Simulation summary

crystal, symmetry, case, functional, remark, result
VMn₃, "Immm, #71", -, r²SCAN, -, elastic shear modulus 46 GPa; Young's modulus of elasticity 119 GPa
TiNbO4, I41md, "gap: HSE06, wavelength: 589, thickness: 500", r2SCAN+U with independent particles and HSE06's gap, -, linear absorption coefficient at a wavelength of 589 nm 3.01 per μm; theoretical maximum solar cell efficiency for a film 500 nm thick 23.2 %; high-frequency dielectric constant ε∞ in the independent-particle approximation 6.05
PbTiMoO₆, "P3, #143", -, r2SCANh, -, formation energy per atom -2.35 eV atom⁻¹
Gd₂CF₂, "P3̄m1, #164", -, r²SCAN, -, bulk modulus B 119 GPa
Sc₂O₂Te, "P2₁/m, #11", -, r²SCAN, -, elastic shear modulus 39 GPa; Young's modulus of elasticity 104 GPa
MgGaAlSiN4, I-4, temperature: 300, Boltzmann equation in the hybrid HSE06, -, "average lattice thermal conductivity at 300 K (HSE06) 70.5 W/m-K; min. principal κL (300 K, BTE, HSE06) 68.19 W/m-K; anisotropy factor κ_lat(max)/κ_lat(min) at T = 300 K from the BTE with the HSE06 hybrid functional 1.05; phonon ⟨Γ/ω⟩ at 300 K (HSE06, BTE) 0.32 %; relative coherence contribution to the lattice thermal conductivity at 300 K (BTE, HSE06) 0.13 %"
CaIrAl, Pnma, -, r²SCAN, -, formation energy per atom -0.73 eV atom⁻¹
LuYCo4, Immm, -, "r2SCAN, at 300 K with vibrations", -, vibrationally corrected r²SCAN volume at 300 K 17.22 A^3/atom
Tl₂SrSb₄Si₄O₂₀, "P3̄1m, #162", (112̄7) surface, r2SCAN+rVV10, -, surface energy per unit area 1.26 J/m^2
Sn₂Ta₂O₉, "P2/m, #10", -, HSE, -, calculated lowest direct bandgap 4.42 eV; calculated E_gap with SO coupling 3.69 eV
BeB₂O₄, "Pna2₁, #33", -, Boltzmann equation in r2SCAN, -, "relative coherence contribution to the lattice thermal conductivity at 300 K (BTE, r2SCAN) 0.41 %; κL,max/κL,min at 300 K (r2SCAN, BTE) 1.67; lattice contribution to the thermal conductivity along the least conducting axis at 300 K, calculated by solving the BTE with the r²SCAN functional 81.30 W/m-K; r2SCAN BTE mode-averaged phonon linewidth normalized by frequency at 300 K 0.23 %; r2SCAN direction-averaged lattice thermal conductivity κL at 300 K 105.5 W/m-K"
PbLa₂Te₄, "I4̄2d, #122", -, r²SCAN, -, V/N 33.4 A^3/atom
Cs₄TeCl₂, "Cmmm, #65", -, r2SCAN+rVV10, -, formation energy per atom -1.73 eV atom⁻¹
Hg₉Al₂Ge₄F₂₄, "P3̄, #147", -, r2SCAN+D4, -, magnetization M 0.00 μ_B/atom
Pr₂NiSn₄, "Pnma, #62", -, r²SCAN, -, "ωp,mid/ωp,max (principal values) 0.93; planar-surface αs 43 %; visible light transmittance of a film 10 nm thick 23 %; quasi-static Q_LSPR (−ε1/ε2) at 633 nm 0.00; R at 633 nm 54 %; reflectivity difference ΔR between polarisations at λ = 633 nm 3 points"
Al₂TeS₄, "I4/m, #87", temperature: 300, HSE06+D3, -, HSE06 κph(300 K) along the crystallographic c axis from the Peierls–Boltzmann equation 9.06 W/m-K
LaBi₂, "Cmce, #64", -, anisotropic Eliashberg theory in r2SCAN, -, superconducting transition temperature from anisotropic Eliashberg theory with the r2SCAN functional 0.4 K
RbAgCuTaTe4, Ama2, -, r²SCAN, -, elastic shear modulus 7 GPa; Young's modulus of elasticity 19 GPa
ScW₂N₄, "Pnnm, #58", -, r2SCAN with the coupling to phonons, -, γ (r2SCAN) 9.31 mJ/(mol K²)
Ga₂Ge₂Se, "I4₁/amd, #141", -, r²SCAN, -, formation energy per atom -0.26 eV atom⁻¹
LiSc₂F₇, "I4̄m2, #119", "temperature: 300, grain: 20", Boltzmann equation in r2SCAN, -, r2SCAN BTE mode-averaged phonon linewidth normalized by frequency at 300 K 17.68 %
TaMo₂, "P3̄m1, #164", spin-orbit: if heavy, "the Boltzmann equation for a metal (on r2SCAN's electron-phonon coupling, with PBEsol's spin-orbit correction)", -, "resistivity due to phonon scattering at 300 K, calculated with the r2SCAN functional and any correction for spin-orbit interaction 5.16 μΩ-cm; ρph(300 K) along the best-conducting direction (r2SCAN, SOC-corrected where applicable) 4.70 μΩ-cm; resistivity along the most resistive direction divided by that along the least resistive (r²SCAN, any spin-orbit correction included) 1.15; electron mean free path λ at 300 K (r2SCAN, with any SOC correction) 17.3 nm; τ_Drude (300 K, r2SCAN, SOC-corrected where applicable) 18.4 fs; ρ(300 K) for 8 nm × 8 nm wire 11.7 μΩ-cm"
cubic perovskite potassium bismuthate, -, (210) surface, r²SCAN, -, surface energy per unit area 0.93 J/m^2
Mg₃Rh₄Al, "R3̄m, #166", -, r²SCAN, -, V/N 14.3 A^3/atom
BeGa₂O₄, "I4̄2d, #122", temperature: 300, HSE, -, "BTE-calculated κ_latt in the direction of easiest heat flow at 300 K (DFT-HSE06) 27.20 W/m-K; orientation-averaged phonon thermal conductivity at 300 K excluding phonon-isotope scattering (BTE with the HSE06 hybrid functional) 26.60 W/m-K; relative weight of the four-phonon channel in the scattering of phonons that carry heat, from HSE06-based Boltzmann transport at 300 K 2.9 %; HSE06 BTE mean free path Λ50 at 50% thermal conductivity accumulation at 300 K 100.0 nm; κL along a at 300 K (HSE06, BTE) 25.54 W/m-K; lattice thermal conductivity κb at 300 K from HSE06 BTE calculations 25.54 W/m-K"
Tm26S33, Cm, -, r²SCAN, -, Fermi velocity (RMS average) 4.28 10⁵ m/s; intermediate-to-minimum plasma frequency ratio 6.2
TaMo, "P4/nmm, #129", -, r²SCAN, -, "current spin polarization P (majority minus minority) 0.00 %; minimum plasma frequency over all directions 7.06 eV; maximum directional plasma frequency ωp,max 7.61 eV; resistivity × mean free path (ρλ) 7.3 10⁻¹⁶ Ω m²; resistivity–mean free path product along the most favorable axis 7.0 10⁻¹⁶ Ω m²; resistivity–mean free path product along the least favorable axis 8.2 10⁻¹⁶ Ω m²"
germanium disulfide, "I4̄2d, #122", -, "Meep, on r2SCAN with the gap of HSE06", -, zone efficiency of a planar lens at 532 nm 56 %
LiGa₃SnP₄, "P3m1, #156", -, r2SCAN+rVV10, with spin-orbit coupling, formation energy ΔEcp relative to the most competing phases 41 meV/atom
RbBaP, "P4/nmm, #129", -, r2SCAN+rVV10, -, magnetization M 0.00 μ_B/atom
La₃Cu₃Bi₄, "I4̄3d, #220", -, r²SCAN, -, mass density 9.35 g/cm3; energy of cohesion 4.03 eV atom⁻¹
RaBa₄Nb₂O₉, "I4mm, #107", -, r²SCAN, -, magnetization M 0.00 μ_B/atom